AlN(0001), with three F for every four top Al atoms, etch step *AlF + HF(g) → *AlF-F + H (on 1 N) (HF splitting its H-F bond), at a site with one N that starts bonded to Al at 1.91, Al at 1.91, Al at 1.91 and Al at 1.91 Å, 1.00 nm² cell
functional: r2SCAN+rVV10
remark: the polar slab has an unscreened field
r(Al–F) (newly formed bond, product): 1.67 angstrom